With TASK on r2SCAN geometries, we obtain for InGaZnO4 (R3m) with Si on 6.25% of the Zn sites (7.7×10²⁰ cm⁻³) (crystal with Ga and Zn in separate layers, periodic array of neutral dopants, at the undoped r2SCAN lattice, site symmetry m, no spin-orbit coupling) (remark: not checked against measurements) a doping-induced valence band edge shift (aligned at the host cores) of -0.056 eV, an unfolded spectral weight of the valence band maximum of 78 %, an atom-projected weight of Si at the valence band edge E_V of 0.0 %, a doping-induced conduction band edge shift (aligned at the host cores) of -0.114 eV, a spectral weight retained by the conduction band edge of 98 % and a proportion of the CBM wavefunction residing on Si of 0.4 %. With scalar-relativistic CCSD(T), we obtain for a neutral O atom interacting with a neutral Cd atom in vacuum (lowest electronic state found, relative to the separate atoms) (remark: not checked against measurements) a two-body interaction energy at 0.5 Å separation of 780.3 eV, a two-body interaction energy at 0.6 Å separation of 428.1 eV, a two-body interaction energy at 0.7 Å separation of 245.5 eV, a two-body interaction energy at 0.8 Å separation of 146.7 eV, a two-body interaction energy at 0.9 Å separation of 89.82 eV and a two-body interaction energy at 1 Å separation of 55.35 eV. Calculations on the cleavage of the Si–O bond by HF in water for the Si(OH)3-OSiH3 cluster model of SiO2 (2 further explicit waters, etchant at 1 mol/L, associative path) with DLPNO-CCSD(T)/CBS//B3LYP-D4 plus ωB97M-V/SMD solvation (remark: this method missed its lab check) yield a ΔG(separated reactants → reactant complex) at 25 °C of 26.1 kJ mol⁻¹, a relative Gibbs free energy of TS1 (Si-F bond forming and 2 H transfers, 25 °C, separated reactants set to zero) of 72.3 kJ mol⁻¹, a G(first intermediate, adduct) − G(separated reactants) at 25 °C of 59.8 kJ mol⁻¹, a relative free energy at 25 °C of the adduct formed as the second intermediate, with the sum of the isolated reactants set to zero of 45.2 kJ mol⁻¹ and a Gibbs energy ΔG of the post-reactive complex relative to the reactants at infinite separation (25 °C) of 12.9 kJ mol⁻¹. With HSE06 on r2SCAN+rVV10 geometries, we obtain for a free-standing (001) film of 6 cation layers cut from polar orthorhombic (Pca21) HfO2 (polar axis c, with 1 × (OH⁻ added on the positive face and H⁺ added on the negative face) per 26 Å² cell) (remark: not checked against measurements) a surface energy (mean of both faces, relative to the crystal and free H2O at 0 K) of 1.3 J/m², a formation energy relative to monoclinic P21/c bulk and gas-phase H2O at 0 K of 420.5 meV per cation and a parent-crystal ΔE vs. bulk monoclinic (P21/c) of 72.4 meV per cation. Calculations on SiF4 adsorbed on Si-terminated tetragonal MoSi2(112) with detailed balance with unit sticking on optB88-vdW//rev-vdW-DF2 (remark: the same calculation in rev-vdW-DF2 missed its lab check on binding energies) yield a log10 of the rate constant for desorption in s⁻¹ at 200 °C of 12.3, a log10 of the rate constant for desorption in s⁻¹ at 300 °C of 12.6 and a log10 of the rate constant for desorption in s⁻¹ at 400 °C of 12.8. With ωB97M-V//r2SCAN+rVV10, we obtain for the CH3F adsorption complex on OH-covered amorphous SiO2, with 4.1 OH groups/nm² (coverage 0.69 per nm², intact) (remark: the same calculation in r2SCAN+rVV10 missed its lab check; one small patch, and a learned potential made the glass; the surface is metastable, as it has a lower form) a binding energy to the surface (negative if bound) of -0.52 eV. Calculations on (benzene)(1,3-cyclohexadiene)ruthenium adsorbed on β-Si3N4(0001) with 6.0 NH2 and 6.0 NH per nm² (coverage 0.67 per nm², intact) with ωB97M-V//r2SCAN+rVV10 (remark: not checked against measurements) yield a binding energy to the surface (negative if bound) of -0.76 eV. With PBEsol ΔSCF on r2SCAN+rVV10 geometries, we obtain for an O atom (bonded to C, and to Al of the surface) of intact adsorbed HCOOH on Al2O3 (amorphous, 7.2 surface F per nm²) (coverage 0.90 per nm²) (remark: not checked against measurements; one small patch, and a learned potential made the glass; the surface is metastable, as it has a lower form) an O 1s core-level shift (CLS) from the line of O bound to C in gas-phase HCOOH of 1.50 eV.